Computed values

r2SCAN gives CoPt$_3$Ni$_4$ (P4/mmm) a density of electronic states g(E) within roughly 0.2 eV on either side of the Fermi level of 1.076 states/eV per atom, a spin polarization ratio near the Fermi energy of -65.79 % and a highest spin moment of any atom of 2.033 μ_B.
TPSS gives Hf$_2$Ir$_2$Co$_2$InPb (P-4m2) a density of electronic states g(E) within roughly 0.2 eV on either side of the Fermi level of 0.264 states/eV per atom, a spin polarization ratio near the Fermi energy of 94.04 % and a highest spin moment of any atom of 1.327 μ_B.